{"formula": "Sn solute at the Σ9(114)[1-10] STGB in bcc Mo", "case": "on the Mo site under the strongest compression, 1 solute/0.84 nm²", "xc": "DFT-r2SCAN", "remark": "this method missed its lab check", "segregation energy from a substitutional site in bulk Mo (negative if bound) [eV]": -0.43}